[r2SCAN with HSE06 band edges] β-Ga2O3 (-201) contacted by ErGa2 (remark: this method failed its lab check; 4f levels left out): electron Schottky barrier = -0.40 eV, hole Schottky barrier = 4.59 eV
[r2SCAN+rVV10 with HSE06 band edges] cubic Ir2P (111)/hexagonal PbI2 (0001) [4H polytype] Schottky contact (remark: this method failed a lab check: a barrier's change between two metals on one substrate): electron Schottky barrier = 0.96 eV
[r2SCAN with hybrid band edges] amorphous Al0.8Si0.2O0.36N0.83 on InAlAs2 (remark: a learned potential made the glass; this method failed its lab check): conduction-edge offset (Al0.8Si0.2O0.36N0.83 relative to InAlAs2) = 1.685 eV
[r2SCAN with HSE06 band edges] CdSe (000-1) contacted by YRh5 (remark: this method failed its lab check): electron Schottky barrier = 0.01 eV
[r2SCAN+rVV10 with HSE06 band edges] Ru(0001) on Si3N4(10−10) (α-silicon nitride structure): electron Schottky barrier = 4.19 eV
[r2SCAN with hybrid band edges] a-Nb2O5/1L WS2 insulator-semiconductor interface (remark: a learned potential made the glass; this method failed its lab check): conduction-edge offset (Nb2O5 relative to WS2) = -0.134 eV
[r2SCAN+rVV10 with HSE06 band edges] cubic HoTl (110)/orthorhombic BiF3 (010) Schottky contact (remark: this method failed a lab check: a barrier's change between two metals on one substrate; 4f levels left out): electron Schottky barrier = 0.06 eV
[r2SCAN+rVV10 with HSE06 band edges] Al (111) on an AlPO4 (10−12) substrate: electron Schottky barrier = 2.53 eV
[r2SCAN+rVV10 with HSE06 band edges] Pm-3m YPt3(110) on F-43m InSb(110) (remark: this method failed a lab check: a barrier's change between two metals on one substrate): electron Schottky barrier = -0.05 eV, hole Schottky barrier = 0.11 eV
[r2SCAN with hybrid band edges] a-Sr0.9Nb0.1O1.15/GaP insulator-semiconductor interface (remark: a learned potential made the glass; this method failed its lab check): conduction-edge offset (Sr0.9Nb0.1O1.15 relative to GaP) = 0.679 eV
[r2SCAN+rVV10 with HSE06 band edges] cubic NiAl (110)/tetragonal BiOF (001) Schottky contact (remark: this method failed a lab check: a barrier's change between two metals on one substrate): electron Schottky barrier = 0.16 eV
[r2SCAN+rVV10 with HSE06 band edges] IrTe2 contact to 1L TiS3 (remark: this method failed a lab check: a barrier's change between two contacts, against spectra): electron Schottky barrier = 0.463 eV, hole Schottky barrier = 0.652 eV
[r2SCAN with hybrid band edges] a-Ti0.9Ca0.1O1.9/GaN insulator-semiconductor interface (remark: a learned potential made the glass; this method failed a lab check: barrier for electrons): conduction-edge offset (Ti0.9Ca0.1O1.9 relative to GaN) = 0.746 eV
[r2SCAN+rVV10 with HSE06 band edges] Cr (110) on a LiTaO3 (11−20) substrate: electron Schottky barrier = 0.81 eV
[r2SCAN+rVV10 with HSE06 band edges] Re (0001) on an AlPO4 (10−12) substrate: electron Schottky barrier = 2.81 eV
[r2SCAN with HSE06 band edges] β-Ga2O3 (001) contacted by InBi (remark: this method failed its lab check): electron Schottky barrier = 1.32 eV, hole Schottky barrier = 2.86 eV
[r2SCAN+rVV10 with HSE06 band edges] monolayer BiOI on TiTe2 (remark: this method failed a lab check: a barrier's change between two contacts, against spectra): electron Schottky barrier = 0.118 eV
[r2SCAN+rVV10 with HSE06 band edges] In (101) contact to 1L PbI2 (remark: this method failed a lab check: a barrier's change between two contacts, against spectra): electron Schottky barrier = -0.37 eV
[r2SCAN with hybrid band edges] a-Al0.7Ta0.3O1.8/4H-SiC insulator-semiconductor interface (remark: a learned potential made the glass; this method failed a lab check: barrier for electrons): conduction-edge offset (Al0.7Ta0.3O1.8 relative to 4H-SiC) = 0.789 eV
[r2SCAN+rVV10 with HSE06 band edges] Pnma ZrGe(001) on P21/m Bi2In4S9(101) (remark: this method failed a lab check: a barrier's change between two metals on one substrate): electron Schottky barrier = 0.23 eV
[r2SCAN with HSE06 band edges] InP (100) contacted by Y3Au2 (remark: this method failed its lab check): electron Schottky barrier = -0.28 eV, hole Schottky barrier = 1.62 eV
[r2SCAN+rVV10 with HSE06 band edges] monolayer Bi2Te3 on TaC(100) (remark: this method failed a lab check: a barrier's change between two contacts, against spectra): electron Schottky barrier = -1.045 eV, hole Schottky barrier = 1.482 eV